| compound | space group | system | method | electronic DOS in a window of about ±0.2 eV centered on the Fermi energy [states/eV per atom] |
|---|---|---|---|---|
| HfWN | P3m1 | (11-20) surface, 7.8 Å film | MS1 | 0.574 |
| (110) Pt3Cu2 surface | P4/m, No. 83 | 8.6 Å slab | DFT-r2SCAN | 0.925 |
| (101) Ta5RhPt4 surface | P4/mmm, No. 123 | 11.1 Å slab | AM05 | 0.854 |
| Mg3Ag3Zn2 | Immm | (100) surface, 5.0 Å film | DFT-PBEsol | 0.453 |